{"compound": "Sc₆ZrS₈", "space_group": "#225", "system": "point defect Se_{S} (6-fold site), substituted fraction x = 1/32", "method": "r2SCAN+D3(BJ)+SOC", "remark": "doubtful", "energy of substitution [eV]": 0.88}
{"compound": "La₂Nb₂O₅S₂", "space_group": "#139", "system": "point defect N_{O} (4-fold site), 10% N-doped", "method": "r²SCAN", "lattice parameter a [Å]": 4.043, "unit-cell edge length c [Å]": 23.04, "average distance from the impurity site to the 2 nearest atoms [Å]": 1.963, "atomic volume change ΔΩ/Ω0 [%]": 0.223}